Simulation summary

crystal & space group & case & theory & calculated largest energy gap near the Fermi level [eV] & calculated occupied-unoccupied gap [eV] \\
\hline
Sn3F8 & P21/c & Ge substituting for Sn (6-fold site), 1 in 12 & DFT-HSE06 & 4.545 & 4.545 \\